First-principles data

Hf2ZrTiN4 (space group P2/m, no. 10) by r2SCAN → DOS within ~0.4 eV of E_F 0.364 states/eV per atom
HfTi4S5Se5 (space group P3m1, no. 156), arsenic replacing sulfur (AsS) (site 3 of 5), As doping level: 20% by SCAN → DOS within ~0.4 eV of E_F 0.283 states/eV per atom
B1 AlN(110) surface, 7.2 Å slab by HSE06 → theoretical electronic band gap 1.91 eV [lab value: bulk AlN (P63mc): band gap = 6.0 eV (direct)]
SnSi5N8 (space group Pm) by GFN1-xTB (tight binding) → compression modulus 147 GPa
CoPd2Ni (space group Pmm2, no. 25) by PBEsol → DOS within ~0.2 eV of E_F 1.051 states/eV per atom, mean Fermi speed 2.966 10⁵ m/s, spin polarisation near the Fermi level -72.44 %, largest atomic spin magnetic moment 1.973 μ_B
In3GaN3As(11-20) surface (space group P3m1, no. 156), 7.1 Å slab by PBEsol → E_vac − E_CBM 4.50 eV
Zr2CN (space group P4/mmm, no. 123) by r2SCAN → DOS at the Fermi level 0.234 states/eV per atom, mean Fermi speed 8.580 10⁵ m/s
Mg3WO6 (space group P2_1/c, no. 14) by r2SCAN → average distance d_avg from Mg to the 6 nearest atoms 2.152 Å